Relaxed structures from a DFT study of Ti on Mo's site beside a vacancy of Te in free-standing monolayer 2H-MoTe2

They can include metastable forms and reference structures, such as a clean host or a free molecule. Learned potentials proposed many of the starting structures, and made any amorphous part.

A slab (Mo35Te71Ti, charge +1, net moment 1 μB), relaxed in r2SCAN+rVV10:
107
Lattice="21.2375 0 0 -10.6187 18.3922 0 0 0 20" pbc="T T F"
Te -8.744 17.286 8.075
Te 8.753 17.293 8.136
Te 3.594 2.071 8.217
Te 17.651 2.051 8.229
Te 1.81 5.149 8.217
Te -1.805 5.175 8.183
Te 7.108 2.059 8.28
Te 10.618 2.052 8.309
Te 14.135 2.056 8.278
Te 5.313 5.126 8.33
Te 8.855 5.123 8.307
Te 12.388 5.122 8.311
Te 15.93 5.127 8.321
Te -3.552 8.194 8.3
Te 0.003 8.157 8.338
Te 3.553 8.192 8.293
Te 7.086 8.182 8.311
Te 10.62 8.175 8.317
Te 14.154 8.183 8.307
Te -5.302 11.234 8.313
Te -1.768 11.24 8.301
Te 1.769 11.239 8.304
Te 5.303 11.229 8.309
Te 8.847 11.228 8.304
Te 12.393 11.226 8.303
Te -7.063 14.272 8.284
Te -3.533 14.301 8.295
Te -0.002 14.3 8.309
Te 3.532 14.296 8.297
Te 7.063 14.269 8.286
Te 10.626 14.28 8.27
Te -5.284 17.38 8.292
Te -1.76 17.371 8.291
Te 1.757 17.37 8.295
Te 5.263 17.361 8.267
Te -0.001 1.985 8.664
Ti 10.69 17.966 9.88
Mo 3.499 0.05 10.014
Mo 1.907 3.178 10.011
Mo 19.345 3.241 9.994
Mo -8.848 15.342 10.045
Mo 8.858 15.32 10.047
Mo 7.064 18.389 10.018
Mo 7.103 0.025 10.083
Mo 10.616 0 10.097
Mo 14.149 0.017 10.08
Mo 5.321 3.036 10.081
Mo 15.918 3.045 10.074
Mo 8.846 3.08 10.101
Mo 12.395 3.072 10.099
Mo -0.005 6.014 10.067
Mo -3.485 6.146 10.096
Mo 7.095 6.147 10.108
Mo 10.619 6.132 10.111
Mo 14.156 6.15 10.106
Mo 3.495 6.16 10.099
Mo -1.794 9.201 10.101
Mo 1.801 9.198 10.101
Mo 5.31 9.188 10.11
Mo 8.852 9.2 10.111
Mo 12.39 9.197 10.111
Mo 15.923 9.19 10.11
Mo 7.074 12.247 10.099
Mo -3.531 12.265 10.103
Mo -0.002 12.251 10.103
Mo 3.536 12.262 10.103
Mo 10.622 12.262 10.09
Mo 14.159 12.251 10.1
Mo -5.315 15.322 10.078
Mo -1.776 15.334 10.096
Mo 1.774 15.33 10.096
Mo 5.309 15.332 10.079
Te 17.743 2.044 11.832
Te 0.003 8.122 11.843
Te -5.342 17.407 11.827
Te 8.864 17.417 11.82
Te 3.515 2.045 11.858
Te 7.086 2.048 11.896
Te 10.62 2.047 11.891
Te 14.162 2.047 11.891
Te -1.753 5.092 11.925
Te 1.761 5.079 11.902
Te 5.299 5.105 11.861
Te 8.851 5.113 11.909
Te 12.394 5.111 11.903
Te 15.946 5.103 11.863
Te -3.54 8.177 11.905
Te 3.542 8.179 11.914
Te 7.083 8.18 11.912
Te 10.62 8.176 11.908
Te 14.157 8.179 11.914
Te -5.306 11.246 11.899
Te -1.768 11.238 11.904
Te 1.769 11.237 11.902
Te 5.307 11.242 11.902
Te 8.854 11.248 11.9
Te 12.386 11.246 11.901
Te -7.095 14.32 11.869
Te -3.55 14.318 11.89
Te -0.002 14.308 11.888
Te 3.548 14.314 11.89
Te 7.094 14.316 11.867
Te 10.627 14.332 11.854
Te -8.862 17.416 11.873
Te -1.775 17.376 11.894
Te 1.774 17.377 11.888
Te 5.317 17.39 11.855

A slab (Mo35Te71Ti, charge +1, net moment 3 μB), relaxed in r2SCAN+rVV10:
107
Lattice="21.2375 0 0 -10.6187 18.3922 0 0 0 20" pbc="T T F"
Te -1.791 5.162 8.138
Te 1.794 5.161 8.138
Te -8.773 17.315 8.12
Te 8.775 17.314 8.121
Te 3.559 2.054 8.2
Te 17.681 2.053 8.2
Te 10.62 14.289 8.236
Te -5.272 17.365 8.237
Te 5.275 17.365 8.237
Te 7.091 2.057 8.261
Te 10.62 2.053 8.272
Te 14.149 2.056 8.26
Te 5.305 5.125 8.269
Te 8.851 5.119 8.282
Te 12.388 5.119 8.282
Te 15.934 5.125 8.269
Te -3.549 8.186 8.266
Te 0.001 8.175 8.28
Te 3.552 8.185 8.266
Te 7.085 8.18 8.276
Te 10.62 8.175 8.278
Te 14.155 8.18 8.276
Te -5.302 11.234 8.271
Te -1.768 11.245 8.268
Te 1.771 11.245 8.268
Te 5.305 11.234 8.27
Te 8.847 11.23 8.275
Te 12.392 11.23 8.275
Te -7.068 14.281 8.26
Te -3.533 14.301 8.271
Te 0.001 14.305 8.273
Te 3.536 14.301 8.271
Te 7.07 14.281 8.259
Te -1.759 17.374 8.27
Te 1.762 17.374 8.27
Te 0.001 2.037 8.36
Mo -1.82 3.223 9.946
Mo 1.822 3.223 9.947
Ti 10.62 18.139 9.879
Mo 3.558 0.005 10.001
Mo 17.683 0.004 10.001
Mo 5.294 3.066 10.042
Mo 15.946 3.065 10.042
Mo 0.002 6.041 10.011
Mo 8.864 15.329 10.022
Mo 12.376 15.329 10.022
Mo 7.079 0.011 10.054
Mo 10.62 0.013 10.069
Mo 14.161 0.01 10.054
Mo 8.85 3.069 10.07
Mo 12.391 3.069 10.07
Mo -3.489 6.121 10.05
Mo 3.491 6.121 10.051
Mo 7.071 6.139 10.071
Mo 10.62 6.14 10.079
Mo 14.168 6.139 10.071
Mo -1.784 9.198 10.06
Mo 1.786 9.197 10.06
Mo 5.314 9.195 10.073
Mo 8.854 9.193 10.077
Mo 12.386 9.193 10.077
Mo 15.926 9.195 10.072
Mo -7.069 12.249 10.067
Mo 7.071 12.25 10.067
Mo -3.537 12.258 10.07
Mo 0.002 12.259 10.069
Mo 3.54 12.258 10.07
Mo 10.62 12.271 10.059
Mo -5.312 15.34 10.051
Mo -1.768 15.33 10.067
Mo 1.77 15.33 10.067
Mo 5.315 15.34 10.051
Te 17.776 2.05 11.789
Te 3.464 2.05 11.788
Te 5.283 5.106 11.841
Te 15.957 5.106 11.841
Te 0.001 8.127 11.809
Te -7.096 14.319 11.836
Te 7.098 14.319 11.836
Te 10.62 14.331 11.836
Te -8.862 17.418 11.81
Te -5.321 17.389 11.837
Te 5.323 17.389 11.837
Te 8.865 17.418 11.809
Te 7.06 2.053 11.852
Te 10.62 2.051 11.87
Te 14.18 2.052 11.852
Te -1.729 5.079 11.874
Te 1.731 5.078 11.875
Te 8.843 5.113 11.868
Te 12.396 5.113 11.868
Te -3.533 8.164 11.857
Te 3.535 8.163 11.857
Te 7.079 8.177 11.874
Te 10.62 8.178 11.88
Te 14.161 8.177 11.874
Te -5.305 11.24 11.871
Te -1.767 11.235 11.865
Te 1.77 11.235 11.865
Te 5.307 11.24 11.871
Te 8.852 11.247 11.863
Te 12.387 11.247 11.863
Te -3.548 14.313 11.856
Te 0.001 14.307 11.863
Te 3.551 14.313 11.856
Te -1.774 17.379 11.858
Te 1.776 17.379 11.858

A slab (Mo35Te71Ti, charge +1, net moment 1 μB), relaxed in r2SCAN+rVV10:
107
Lattice="21.2375 0 0 -10.6187 18.3922 0 0 0 20" pbc="T T F"
Te 3.592 2.025 8.112
Te 17.645 2.02 8.128
Te 1.762 5.15 8.087
Te -1.78 5.162 8.086
Te -8.778 17.385 8.113
Te 8.783 17.381 8.112
Te 7.12 2.039 8.176
Te 10.62 2.047 8.212
Te 14.121 2.047 8.186
Te 8.849 5.116 8.2
Te 12.385 5.119 8.195
Te -3.554 8.213 8.177
Te 3.544 8.207 8.178
Te 7.079 8.181 8.191
Te 10.616 8.175 8.21
Te 14.151 8.184 8.198
Te -5.307 11.245 8.21
Te 5.301 11.241 8.214
Te 8.847 11.236 8.204
Te 12.387 11.239 8.201
Te -1.77 11.252 8.193
Te 1.764 11.252 8.19
Te -7.078 14.296 8.203
Te -3.539 14.307 8.2
Te 0 14.306 8.214
Te 3.537 14.307 8.202
Te 7.077 14.295 8.203
Te 10.618 14.309 8.213
Te -5.28 17.378 8.226
Te -1.758 17.367 8.198
Te 1.758 17.368 8.193
Te 5.28 17.377 8.23
Te 5.277 5.103 8.287
Te 15.949 5.113 8.272
Te -0.003 8.148 8.284
Mo 7.116 0.024 10.001
Mo 14.113 0.021 10.001
Mo 17.687 0.034 10.002
Mo 3.568 0.054 10.002
Te 0.004 2.025 9.991
Mo 5.34 2.949 10.001
Mo 15.902 2.983 10.001
Mo 8.844 3.07 10.001
Mo 12.386 3.082 10.001
Mo 2.218 3.345 9.999
Mo 19.04 3.361 9.999
Mo -0.003 5.979 10
Mo 10.62 6.126 10.001
Mo -3.449 6.209 10
Mo 3.414 6.202 10
Mo 7.101 6.16 10.001
Mo 14.132 6.155 10.001
Mo -1.828 9.227 10.001
Mo 1.822 9.231 10.001
Mo 5.309 9.184 10.001
Mo 8.84 9.196 10.001
Mo 12.387 9.204 10.001
Mo 15.923 9.196 10.001
Mo -3.53 12.272 10.001
Mo 0 12.251 10.001
Mo 3.52 12.269 10.001
Mo 7.078 12.256 10.002
Mo 10.619 12.265 10.002
Mo 14.157 12.256 10.002
Mo -8.844 15.329 10.002
Mo -5.31 15.321 10.002
Mo -1.778 15.332 10.001
Mo 1.775 15.337 10.001
Mo 5.31 15.317 10.002
Mo 8.847 15.329 10.002
Ti 10.627 17.74 10.004
Mo 0.002 18.384 10.001
Te 5.276 5.103 11.713
Te 15.95 5.113 11.729
Te -0.003 8.147 11.717
Te 7.12 2.04 11.826
Te 10.62 2.047 11.79
Te 14.121 2.047 11.816
Te 8.849 5.116 11.802
Te 12.385 5.119 11.807
Te -3.554 8.212 11.824
Te 3.543 8.206 11.823
Te 7.079 8.18 11.811
Te 10.616 8.175 11.793
Te 14.151 8.183 11.805
Te -5.307 11.245 11.793
Te 5.301 11.24 11.789
Te 8.847 11.236 11.799
Te 12.387 11.239 11.802
Te -1.769 11.251 11.809
Te 1.764 11.251 11.812
Te -7.078 14.297 11.801
Te -3.539 14.307 11.803
Te 0 14.305 11.788
Te 3.536 14.307 11.801
Te 7.077 14.295 11.801
Te 10.618 14.309 11.79
Te -5.28 17.378 11.777
Te -1.758 17.367 11.805
Te 1.757 17.368 11.809
Te 5.279 17.377 11.773
Te 3.591 2.026 11.889
Te 17.646 2.021 11.873
Te 1.762 5.149 11.913
Te -1.779 5.161 11.914
Te -8.777 17.385 11.893
Te 8.782 17.381 11.893

A slab (Mo35Te71Ti, charge +1, net moment 5 μB), relaxed in r2SCAN+rVV10:
107
Lattice="21.2375 0 0 -10.6187 18.3922 0 0 0 20" pbc="T T F"
Te 3.624 2.016 8.121
Te 17.615 2.016 8.122
Te -1.787 5.201 8.115
Te 1.79 5.2 8.115
Te -7.053 14.274 8.24
Te 7.055 14.274 8.241
Te -8.796 17.321 8.205
Te 8.799 17.322 8.207
Te -5.268 17.353 8.247
Te 5.27 17.353 8.248
Te 7.109 2.045 8.256
Te 10.62 2.046 8.266
Te 14.131 2.045 8.255
Te 5.316 5.119 8.256
Te 8.858 5.115 8.269
Te 12.382 5.115 8.269
Te 15.924 5.119 8.257
Te -3.555 8.201 8.251
Te 0.001 8.199 8.262
Te 3.557 8.2 8.252
Te 7.088 8.181 8.267
Te 10.62 8.18 8.284
Te 14.152 8.181 8.268
Te -5.309 11.24 8.281
Te 5.311 11.24 8.28
Te 8.85 11.24 8.285
Te 12.389 11.24 8.283
Te -1.768 11.251 8.261
Te 1.771 11.251 8.261
Te -3.53 14.3 8.275
Te 0.001 14.303 8.272
Te 3.532 14.3 8.276
Te 10.619 14.309 8.278
Te -1.752 17.366 8.258
Te 1.755 17.366 8.259
Te 0.002 2.1 8.4
Mo 1.991 3.202 9.885
Mo 19.25 3.203 9.885
Mo 3.585 0.036 10.011
Mo 17.655 0.034 10.012
Mo 5.287 3.043 10.021
Mo 15.952 3.041 10.022
Mo -3.501 6.135 10.022
Mo 0.002 6.089 9.999
Mo 3.505 6.132 10.022
Ti 10.622 18.3 9.953
Mo -3.52 18.388 10.05
Mo 10.62 0.003 10.065
Mo 8.857 3.071 10.063
Mo 12.383 3.071 10.064
Mo 7.081 6.136 10.059
Mo 10.62 6.134 10.073
Mo 14.156 6.136 10.059
Mo -1.785 9.207 10.051
Mo 1.785 9.207 10.051
Mo 5.319 9.192 10.068
Mo 8.844 9.196 10.078
Mo 12.395 9.198 10.078
Mo 15.921 9.191 10.068
Mo -7.078 12.272 10.075
Mo -3.53 12.257 10.071
Mo 0.002 12.257 10.067
Mo 3.532 12.256 10.071
Mo 7.078 12.272 10.075
Mo 10.621 12.27 10.076
Mo -8.79 15.285 10.052
Mo -5.32 15.321 10.059
Mo -1.763 15.334 10.067
Mo 1.766 15.334 10.067
Mo 5.322 15.322 10.059
Mo 8.793 15.286 10.053
Mo 3.523 18.389 10.05
Te 3.488 2.043 11.825
Te 7.064 2.05 11.837
Te 14.176 2.05 11.838
Te 17.752 2.044 11.825
Te -1.74 5.061 11.822
Te 1.742 5.06 11.822
Te 5.281 5.097 11.814
Te 15.959 5.098 11.813
Te 0.001 8.144 11.807
Te -3.532 8.157 11.848
Te 3.535 8.156 11.846
Te 10.62 14.336 11.844
Te -8.832 17.407 11.807
Te -5.303 17.383 11.834
Te 5.305 17.383 11.835
Te 8.836 17.407 11.806
Te 10.62 2.047 11.864
Te 8.845 5.11 11.864
Te 12.395 5.11 11.865
Te 7.076 8.166 11.873
Te 10.62 8.175 11.872
Te 14.163 8.167 11.872
Te -5.304 11.235 11.864
Te -1.765 11.232 11.867
Te 1.767 11.231 11.867
Te 5.305 11.235 11.866
Te 8.849 11.244 11.871
Te 12.391 11.244 11.873
Te -7.061 14.301 11.885
Te -3.537 14.309 11.857
Te 0.001 14.304 11.863
Te 3.54 14.309 11.858
Te 7.063 14.301 11.885
Te -1.766 17.376 11.864
Te 1.769 17.376 11.864

A slab (Mo35Te71Ti, charge +1, net moment 1 μB), relaxed in r2SCAN+rVV10:
107
Lattice="21.2375 0 0 -10.6187 18.3922 0 0 0 20" pbc="T T F"
Te 14.039 1.943 8.12
Te 1.816 5.172 8.141
Te -3.505 8.31 8.121
Te -8.865 17.407 8.097
Te 17.589 1.838 8.186
Te 10.591 2.035 8.213
Te 3.514 2.084 8.162
Te 7.075 2.061 8.194
Te 5.345 5.118 8.222
Te 8.892 5.114 8.199
Te 12.468 5.079 8.211
Te -1.647 5.252 8.182
Te 14.227 8.123 8.212
Te 3.575 8.198 8.21
Te 7.119 8.176 8.201
Te 10.67 8.151 8.21
Te 0.03 8.265 8.195
Te 5.324 11.23 8.193
Te 8.873 11.22 8.204
Te 12.409 11.212 8.201
Te -5.312 11.264 8.212
Te -1.765 11.303 8.199
Te 1.78 11.264 8.196
Te -7.11 14.321 8.209
Te -3.575 14.337 8.198
Te -0.034 14.315 8.197
Te 3.513 14.27 8.198
Te 7.078 14.271 8.22
Te 10.632 14.29 8.202
Te 1.7 17.325 8.199
Te 5.191 17.28 8.172
Te 8.781 17.332 8.157
Te -5.361 17.419 8.235
Te -1.812 17.376 8.193
Te 16.139 4.985 8.309
Mo 7.069 0.032 10
Mo 3.452 0.091 10
Te -0.447 2.299 10
Mo 15.737 2.77 10
Mo 12.4 3.026 10
Mo 5.303 3.054 9.999
Mo 8.836 3.079 9.999
Mo 1.95 3.24 9.999
Mo 18.215 3.77 10
Mo 3.557 6.148 9.999
Mo 7.13 6.14 9.999
Mo 10.681 6.101 9.999
Mo 14.261 6.071 10
Mo 0.162 6.242 10
Mo -3.362 6.421 10
Mo -5.261 9.2 10
Mo 1.796 9.239 10
Mo 5.348 9.204 10
Mo 8.893 9.18 10
Mo 12.448 9.166 10
Mo -1.773 9.266 10
Mo 3.551 12.245 10
Mo 7.085 12.225 10
Mo 10.643 12.246 10
Mo -3.543 12.302 10
Mo 0.007 12.288 10
Mo 14.147 12.267 10
Mo -5.348 15.345 10
Mo -1.805 15.343 10
Mo 1.738 15.296 10
Mo 5.266 15.291 10
Mo 8.876 15.295 10
Mo 12.354 15.365 10
Ti 10.652 18.015 10
Mo 6.959 18.18 10
Mo 3.459 18.35 10
Mo -0.046 18.371 10
Te 16.139 4.985 11.69
Te 17.589 1.838 11.814
Te 10.591 2.035 11.786
Te 3.514 2.084 11.836
Te 7.075 2.061 11.805
Te 5.345 5.118 11.777
Te 8.892 5.114 11.8
Te 12.468 5.079 11.788
Te -1.647 5.252 11.817
Te 14.227 8.122 11.787
Te 3.575 8.198 11.789
Te 7.119 8.176 11.798
Te 10.67 8.151 11.789
Te 0.03 8.265 11.804
Te 5.324 11.23 11.806
Te 8.873 11.22 11.795
Te 12.409 11.212 11.798
Te -5.312 11.264 11.787
Te -1.765 11.303 11.8
Te 1.78 11.264 11.803
Te -7.11 14.321 11.791
Te -3.575 14.337 11.801
Te -0.034 14.315 11.802
Te 3.513 14.27 11.801
Te 7.078 14.271 11.779
Te 10.632 14.29 11.798
Te 1.7 17.325 11.8
Te 5.191 17.28 11.827
Te 8.781 17.331 11.843
Te -5.361 17.419 11.764
Te -1.813 17.376 11.806
Te 14.038 1.943 11.88
Te 1.816 5.172 11.858
Te -3.505 8.31 11.878
Te -8.864 17.407 11.903

A slab (Mo35Te71Ti, charge +1, net moment 3 μB), relaxed in HSE06:
107
Lattice="21.0747 0 0 -10.5374 18.2512 0 0 0 20" pbc="T T F"
Te -1.776 5.12 8.138
Te 1.777 5.119 8.139
Te -8.694 17.178 8.126
Te 8.693 17.177 8.127
Te 3.533 2.033 8.218
Te 17.54 2.031 8.215
Te 10.538 14.18 8.236
Te -5.223 17.226 8.235
Te 5.223 17.226 8.235
Te -0.001 2.018 8.349
Te 7.038 2.037 8.264
Te 10.537 2.036 8.275
Te 14.037 2.037 8.264
Te 5.263 5.086 8.271
Te 8.781 5.078 8.284
Te 12.294 5.078 8.283
Te 15.813 5.086 8.272
Te -3.522 8.122 8.268
Te 0 8.109 8.289
Te 3.522 8.121 8.269
Te 7.03 8.116 8.276
Te 10.538 8.111 8.279
Te 14.045 8.116 8.275
Te -5.262 11.145 8.273
Te 5.261 11.145 8.273
Te 8.778 11.144 8.275
Te 12.297 11.144 8.275
Te -1.755 11.158 8.27
Te 1.755 11.158 8.27
Te -7.011 14.169 8.261
Te -3.505 14.19 8.274
Te 0 14.193 8.276
Te 3.505 14.189 8.274
Te 7.01 14.168 8.261
Te -1.745 17.239 8.274
Te 1.745 17.239 8.274
Mo -1.801 3.208 9.949
Mo 1.798 3.208 9.95
Ti 10.538 17.98 9.873
Mo 5.26 3.048 10.039
Mo 15.815 3.047 10.038
Mo 0.001 5.986 10.011
Mo -3.462 6.075 10.047
Mo 3.463 6.074 10.048
Mo -5.27 15.224 10.047
Mo 5.269 15.223 10.047
Mo 8.793 15.201 10.016
Mo 12.282 15.202 10.016
Mo -6.986 18.242 10.003
Mo 6.985 18.242 10.002
Mo 7.024 0.005 10.052
Mo 10.537 0.012 10.066
Mo 14.05 0.005 10.052
Mo 8.781 3.044 10.066
Mo 12.294 3.044 10.066
Mo 7.015 6.094 10.065
Mo 10.538 6.091 10.072
Mo 14.06 6.094 10.065
Mo -1.774 9.128 10.056
Mo 1.774 9.128 10.056
Mo 5.273 9.12 10.067
Mo 8.785 9.122 10.069
Mo 12.291 9.122 10.069
Mo 15.802 9.12 10.067
Mo -7.015 12.154 10.061
Mo -3.511 12.163 10.065
Mo 0 12.163 10.064
Mo 3.511 12.162 10.065
Mo 7.015 12.154 10.06
Mo 10.538 12.177 10.052
Mo -1.754 15.21 10.064
Mo 1.754 15.21 10.064
Te 3.449 2.03 11.776
Te 7.008 2.035 11.842
Te 14.067 2.035 11.841
Te 17.626 2.029 11.777
Te 5.243 5.069 11.832
Te 15.833 5.069 11.831
Te -3.508 8.101 11.846
Te 0 8.064 11.796
Te 3.508 8.101 11.846
Te 8.784 11.16 11.849
Te 12.291 11.16 11.849
Te -7.04 14.206 11.824
Te -3.521 14.2 11.845
Te 3.52 14.2 11.845
Te 7.039 14.206 11.825
Te 10.537 14.219 11.822
Te -5.27 17.247 11.837
Te -1.759 17.243 11.848
Te 1.759 17.243 11.848
Te 5.27 17.246 11.836
Te -8.786 17.274 11.8
Te 8.786 17.273 11.799
Te 10.538 2.035 11.859
Te -1.719 5.044 11.874
Te 1.719 5.044 11.874
Te 8.775 5.074 11.854
Te 12.301 5.074 11.854
Te 7.026 8.114 11.862
Te 10.538 8.114 11.864
Te 14.049 8.113 11.862
Te -1.755 11.148 11.854
Te 1.755 11.148 11.854
Te -5.266 11.151 11.857
Te 5.265 11.151 11.857
Te 0 14.194 11.853

A slab (Mo35Te71Ti), relaxed in HSE06:
107
Lattice="21.0747 0 0 -10.5374 18.2512 0 0 0 20" pbc="T T F"
Te 13.907 1.925 8.127
Te 1.825 5.169 8.138
Te -3.478 8.246 8.128
Te -8.806 17.26 8.088
Te 17.42 1.814 8.198
Te 7.013 2.04 8.186
Te 10.49 2.02 8.23
Te 3.457 2.087 8.198
Te 12.363 5.041 8.216
Te 8.816 5.076 8.205
Te -1.621 5.195 8.216
Te 7.059 8.119 8.204
Te 10.58 8.092 8.225
Te 14.113 8.061 8.219
Te 0.03 8.207 8.219
Te 3.545 8.162 8.214
Te 8.797 11.142 8.211
Te 12.309 11.128 8.207
Te -5.274 11.178 8.229
Te -1.756 11.222 8.204
Te 1.758 11.194 8.195
Te 5.276 11.153 8.21
Te -7.053 14.211 8.211
Te -3.554 14.232 8.201
Te -0.045 14.211 8.212
Te 3.474 14.167 8.204
Te 7.011 14.168 8.222
Te 10.551 14.183 8.22
Te 5.132 17.145 8.178
Te -1.809 17.243 8.198
Te 1.672 17.194 8.202
Te 8.71 17.198 8.188
Te 16.01 4.948 8.317
Te 5.302 5.079 8.256
Te -5.338 17.298 8.263
Mo 7.024 0.047 10
Mo 3.379 0.089 10
Te -0.5 2.313 9.999
Mo 15.588 2.748 9.999
Mo 5.277 2.996 10.001
Mo 12.289 3.008 10
Mo 8.741 3.058 10
Mo 1.882 3.272 10
Mo 18.052 3.733 9.999
Mo 10.595 6.048 10
Mo 14.138 6.028 9.999
Mo 3.521 6.142 10
Mo 7.09 6.109 10
Mo 0.189 6.184 9.999
Mo -3.338 6.374 9.999
Mo -5.226 9.122 9.999
Mo 5.308 9.137 10
Mo 8.81 9.119 10
Mo 12.352 9.1 9.999
Mo -1.777 9.211 9.999
Mo 1.787 9.206 10
Mo 7.028 12.146 10
Mo 10.557 12.145 10
Mo -3.512 12.219 10
Mo 0.003 12.196 10
Mo 3.505 12.165 10
Mo 14.028 12.179 10
Mo -8.798 15.243 10
Mo -5.309 15.218 10
Mo -1.807 15.232 10
Mo 1.718 15.189 10
Mo 5.212 15.175 10
Mo 8.788 15.165 10
Ti 10.61 17.933 10
Mo 6.877 18.035 9.999
Mo -0.055 18.221 10
Mo 3.41 18.206 10
Te 16.011 4.948 11.68
Te 5.301 5.079 11.744
Te -5.339 17.298 11.738
Te 17.42 1.815 11.8
Te 7.013 2.04 11.815
Te 10.491 2.02 11.77
Te 3.457 2.087 11.802
Te 12.364 5.041 11.783
Te 8.817 5.077 11.795
Te -1.621 5.195 11.782
Te 7.059 8.119 11.796
Te 10.58 8.092 11.774
Te 14.113 8.061 11.78
Te 0.029 8.207 11.78
Te 3.544 8.162 11.786
Te 8.797 11.142 11.789
Te 12.309 11.128 11.792
Te -5.274 11.178 11.77
Te -1.756 11.222 11.795
Te 1.758 11.193 11.805
Te 5.276 11.153 11.79
Te -7.053 14.211 11.789
Te -3.554 14.231 11.799
Te -0.044 14.211 11.788
Te 3.474 14.167 11.796
Te 7.011 14.168 11.777
Te 10.551 14.183 11.779
Te 5.132 17.145 11.821
Te -1.809 17.243 11.803
Te 1.673 17.194 11.798
Te 8.71 17.198 11.811
Te 13.908 1.925 11.872
Te 1.825 5.169 11.861
Te -3.478 8.245 11.87
Te -8.806 17.259 11.912

A slab (Mo35Te71Ti, net moment 2 μB), relaxed in HSE06:
107
Lattice="21.0747 0 0 -10.5374 18.2512 0 0 0 20" pbc="T T F"
Te 13.919 1.927 8.131
Te 1.808 5.149 8.137
Te -3.481 8.254 8.128
Te 8.686 17.172 8.139
Te -8.789 17.267 8.143
Te 17.448 1.825 8.207
Te 7.009 2.049 8.205
Te 10.498 2.021 8.225
Te 3.478 2.081 8.172
Te 12.368 5.045 8.22
Te 5.308 5.087 8.223
Te 8.821 5.082 8.209
Te -1.626 5.222 8.208
Te 3.539 8.139 8.224
Te 7.061 8.121 8.205
Te 10.584 8.102 8.225
Te 14.113 8.068 8.219
Te 0.023 8.212 8.204
Te 5.269 11.144 8.211
Te 8.797 11.148 8.211
Te 12.309 11.141 8.206
Te -5.275 11.182 8.228
Te -1.756 11.22 8.203
Te 1.753 11.181 8.195
Te 6.979 14.149 8.198
Te -7.034 14.206 8.191
Te -3.544 14.226 8.201
Te -0.043 14.207 8.209
Te 3.463 14.156 8.202
Te 5.131 17.137 8.178
Te -1.807 17.245 8.198
Te 1.672 17.194 8.204
Te -5.319 17.278 8.247
Te 16.012 4.952 8.319
Te 10.537 14.215 8.262
Mo 7.012 0.031 9.999
Mo 3.449 0.109 9.999
Te -0.465 2.3 10.001
Mo 15.602 2.754 10
Mo 12.291 3.008 10
Mo 5.254 3.052 9.999
Mo 8.757 3.062 10
Mo 1.915 3.247 9.998
Mo 18.065 3.75 10
Mo 14.143 6.036 10
Mo 3.538 6.093 9.999
Mo 7.072 6.103 9.999
Mo 10.597 6.061 10
Mo 0.188 6.208 9.999
Mo -3.338 6.385 10
Mo -5.226 9.129 10
Mo 5.304 9.128 10
Mo 8.81 9.122 10
Mo 12.358 9.111 10
Mo -1.769 9.207 10
Mo 1.769 9.186 10
Mo 7.02 12.145 10
Mo 10.556 12.139 10
Mo -3.51 12.213 10
Mo 0 12.191 10
Mo 3.495 12.151 10
Mo 14.033 12.191 10
Mo 5.203 15.142 10
Mo -5.301 15.209 10
Mo -1.8 15.231 10
Mo 1.714 15.183 10
Mo 8.689 15.172 10
Mo -8.724 15.251 10
Ti 10.47 17.857 9.999
Mo 6.863 18.03 10
Mo -0.059 18.226 10
Mo 3.404 18.207 10
Te 16.012 4.952 11.681
Te 10.537 14.215 11.737
Te 17.448 1.825 11.793
Te 7.008 2.049 11.794
Te 10.498 2.021 11.775
Te 3.478 2.081 11.825
Te 12.367 5.045 11.78
Te 5.308 5.087 11.775
Te 8.821 5.082 11.791
Te -1.626 5.223 11.792
Te 3.539 8.138 11.774
Te 7.061 8.121 11.795
Te 10.584 8.102 11.774
Te 14.113 8.068 11.782
Te 0.023 8.211 11.795
Te 5.269 11.144 11.789
Te 8.796 11.148 11.789
Te 12.309 11.141 11.794
Te -5.275 11.182 11.772
Te -1.756 11.22 11.796
Te 1.753 11.181 11.804
Te 6.98 14.149 11.801
Te -7.034 14.206 11.808
Te -3.544 14.226 11.798
Te -0.043 14.207 11.79
Te 3.463 14.156 11.797
Te 5.132 17.137 11.822
Te -1.807 17.245 11.802
Te 1.672 17.194 11.796
Te -5.32 17.279 11.752
Te 13.919 1.927 11.869
Te 1.809 5.148 11.86
Te -3.481 8.254 11.872
Te 8.686 17.172 11.86
Te -8.789 17.267 11.856
